When the point defect V_Ni (q = 0) (site 1 of 3) in Ni7Sc (P-6m2, #187) (in the scandium-rich limit, using a cell of 24 atoms) is calculated with DFT-HSE06 (remark: doubtful: it includes the strain energy of another functional's geometry), the formation energy is 1.31 eV.